Simulation summary

Al16Zn8Li16Se39 [P1], point defect V_Zn^×, under zinc-rich conditions by r²SCAN+rVV10 -> formation energy 0.09 eV
AlFe2Mn2WVSi (111) surface [P-4m2], spin polarization neglected by DFT (r2SCAN) -> surface energy γ 3.48 J m⁻²
NaNb8C6As4 [P2/m] by DFT (r2SCAN) -> ρ 6.52 g/cm³, formation energy ΔEcp relative to the most competing phases 95 meV per atom, atomization energy per atom 6.35 eV/atom, density of states at the Fermi level 0.42 per eV per atom
La2SiC (112) surface [I-42d] by DFT (r2SCAN) -> surface energy γ 0.85 J m⁻²